First-principles data

At the r2SCAN+U shifted to the HSE06 gap level, Mg2CrNb2O8 (No. 15) shows a calculated offset of the absorption onset above the band gap of 0.05 eV, an energy at which direct absorption first reaches 10 per micrometre of 2.16 eV, a direct absorption coefficient at 589 nm of 4.6 per μm and a theoretical maximum power conversion efficiency of a 0.5 μm thick solar cell from direct absorption of 25.6 %.